YbOs4Sb12 (Im-3): theory against experiment

Band gap. Experiment gives 0 eV (filled skutterudite, a metal, no gap). Calculations give 0.00 eV with DFT (r2SCAN).